| formula | space group | functional | magnetic moment per atom [μB per atom] |
|---|---|---|---|
| MgMnO4 | Cmcm, No. 63 | r2SCAN+U | 0.17 |
| Cd2In3Li3 | Immm, No. 71 | DFT (r2SCAN) | 0.00 |
| Bi4S3Te3 | R3m, No. 160 | rev-vdW-DF2 | 0.00 |
| Bi6NbO12 | R-3, No. 148 | DFT-PBEsol | 0.00 |
| Cu2Se3 | Fdd2, No. 43 | HSE06+D3 | 0.00 |
| L12 ScPt3 | Pm-3m | DFT (r2SCAN) | 0.00 |
| ScSe3Y | Cmcm, No. 63 | DFT (r2SCAN) | 0.00 |
| BaAuSb | P63/mmc | DFT-PBEsol | 0.00 |